Computed values

- a-InGaZnO<sub>4</sub> cooled at a rate of 270 × 10¹² K/s, O atom (bonded to 2 In and 1 Ga; 1.85 Å from the defect) at an O vacancy holding two H (charge +2; as one H on metal and a hydroxyl; the missing O was bonded to 2 In and 2 Ga; nearest metals Ga at 1.8 Å, In at 2.0 Å, Ga at 2.4 Å, In at 2.6 Å and In at 3.7 Å): r2SCAN meta-GGA (remark: not checked against measurements; a learned potential made the glass; without the cell's charged background, about 0.2 eV higher per unit of positive charge; with the core hole its sign may differ) O 1s binding energy shift without final-state effects, relative to the O average in the defect-free film 0.29 eV, defect-induced initial-state shift in the O 1s binding energy of the same atom 0.40 eV